Formula, Symmetry, System, Method, Remark, Result
HfGeO4, "Cmmm, No. 65", "(1 0 0)-oriented surface, 6.5 Å slab", optB88-vdW, -, calculated electronic band gap 1.64 eV
BAs, "P-6m2, No. 187", "2D slab, 3-layer slab", DFT-LDA, -, cleavage energy 0.16 J/m2
GeC3, "P-4m2, No. 115", "neutral C vacancy defect (next to 2 C), calculated in a cell of 32 atoms", GGA-PBE, "doubtful: the moment doesn't fit the electron count, so bands are partly filled on this k-mesh", total spin moment per cell 1.006 Bohr magnetons; largest on-site spin moment 0.101 Bohr magnetons
rutile WO2, P42/mnm, "(100) surface, 5.0 Å film", revPBE, doubtful: it includes the strain energy of another functional's geometry, γ_surf 1.61 J/m2
YScN2, "C2/m, No. 12", "(0 1 0)-oriented surface, 6.7 Å slab", GGA-PBE, -, IP 3.06 eV
FeMo3, "Fm-3m, No. 225", -, SevenNet-0 (machine-learned potential), -, highest Gamma-point phonon wavenumber of the calculated cell 105.3 cm-1; mixing energy relative to Mo and Fe in the Im-3m structure 138.7 meV atom⁻¹
Ti2GaSi, "Pmc21, No. 26", -, SevenNet-l3i5 (machine-learned potential), -, Voigt–Reuss–Hill shear modulus 67.34 GPa; E_VRH 172.8 GPa
Au2S3, Fdd2, "(010) surface, 7.2 Å film", HSE06@PBE, -, calculated electronic band gap 1.03 eV
InB3P2Sb2, "Pm, No. 6", -, GGA-PBE, -, lattice parameter a 5.460 Å; b-axis lattice constant 3.344 Å; c lattice constant 8.363 Å; β (conventional cell) 108.9 deg
InGa5N6, "R3, No. 146", "neutral N vacancy defect (site 3 of 4), calculated in a cell of 24 atoms", optB88-vdW, "doubtful: the moment doesn't fit the electron count, so bands are partly filled on this k-mesh", total spin moment per cell 0.561 Bohr magnetons; largest on-site spin moment 0.092 Bohr magnetons
InSe, "Pnnm, No. 58", "Pb at the In position, sublattice concentration 1/16", GGA-PBEsol, -, lattice parameter a 4.334 Å; b-axis lattice constant 11.25 Å; c lattice constant 4.147 Å; average distance from the dopant site to its 4 nearest neighbors 2.901 Å; lattice volume change on a per-atom basis -0.897 %
TiAl3, -, "(100) film, about 10 Å thick, with Ag for the outermost Al", RPBE, -, calculated electronic band gap 0.00 eV